First-principles data

orthorhombic Ag<sub>2</sub>Au<sub>6</sub>Al in No. 71; DFT-PBEsol; volume: 16.7 Å³/atom
monoclinic ScHfZr<sub>2</sub>N in No. 10, W<sub>Zr</sub>, substituted fraction x = 1/12; DFT-HSE06; substitution energy: 1.69 eV
orthorhombic Ti<sub>3</sub>VC<sub>3</sub> in No. 63, v<sub>C</sub><sup>0</sup> (site 1 of 2), 28-atom supercell, elemental reference states; DFT-HSE06 (remark: doubtful: it includes the strain energy of another functional's geometry); defect formation energy: 2.51 eV
rhombohedral BaPtAl<sub>2</sub> in No. 160; SevenNet-0 (machine-learned potential); lowest optical phonon at the zone centre (negative if imaginary): 56.35 cm⁻¹
tetragonal Ni<sub>7</sub>Al in No. 139, (100) surface plane, 8.7 Å thick; DFT-r2SCAN; density of states within about 0.2 eV of the Fermi level: 0.976 states/eV per atom; spin polarisation near the Fermi level: -65.61 %; largest spin moment on one atom: 0.807 μB
rhombohedral Li<sub>4</sub>BaBi<sub>2</sub> in No. 166; PET-OMat-S (machine-learned potential); elastic constant C44: 15.53 GPa; Poisson's ratio (Hill average): 0.184; longitudinal speed of sound in a polycrystal: 3.134 km/s; transverse speed of sound in a polycrystal: 1.950 km/s; elastic Debye temperature: 214.8 K
tetragonal TiPdAu in No. 107, (110) surface plane, 9.4 Å thick; r²SCAN+SOC; density of states within about 0.2 eV of the Fermi level: 0.656 states/eV per atom
monoclinic Ga<sub>8</sub>PAs<sub>7</sub> in No. 3, In<sub>Ga</sub> (site 3 of 4), substituted fraction x = 1/16; DFT-HSE06; computed widest gap near the Fermi level: 1.433 eV; computed gap between filled and empty levels: 1.433 eV
GeSe2 in P3121; DFT-HSE06; density: 4.639 g/cm³; mean distance to the nearest neighbour: 2.374 Å; lattice constant a: 6.210 Å; lattice constant c: 7.413 Å; mean distance from Se to its 2 nearest neighbours: 2.379 Å; vs experiment: GeSe2 (layered, α-GeS2 type, P21/c): density 4.39 g/cm³
rhombohedral Mg<sub>2</sub>SeI<sub>2</sub> in No. 166; HSE06+D3; computed smallest direct gap: 3.879 eV; hole mass (harmonic mean over directions): 0.602 m_e
Sr3Pd4Sn7 in P-1, Au substituting for Pd (5-fold site), 1 in 8; BEEF-vdW (remark: doubtful: it includes the strain energy of another functional's geometry); substitution energy: 0.43 eV
hexagonal MgPdGa in No. 187, Mg<sub>Ga</sub><sup>0</sup>, 36-atom supercell, elemental reference states; DFT-HSE06 (remark: doubtful: it includes the strain energy of another functional's geometry); defect formation energy: 0.31 eV
tetragonal Cd<sub>3</sub>SnS<sub>4</sub> in No. 123, V<sub>Cd</sub><sup>0</sup> (site 2 of 2), 32-atom supercell, elemental reference states; DFT (LDA) (remark: doubtful: it includes the strain energy of another functional's geometry); defect formation energy: 1.66 eV
Rb2TiBr4I2 in C2/m, (010) surface, 11.2 Å film; N12-SX; computed smallest direct gap: 2.391 eV
MgBi<sub>2</sub>Te<sub>4</sub>, Pb<sub>Bi</sub> in a sheet, substituted fraction x = 1/8; r²SCAN+rVV10 (remark: doubtful: it includes the strain energy of another functional's geometry); substitution energy: 0.26 eV
tetragonal SrZrPt<sub>2</sub> in No. 123; r²SCAN+SOC (remark: doubtful: it includes the strain energy of another functional's geometry); energy of formation: -0.96 eV/atom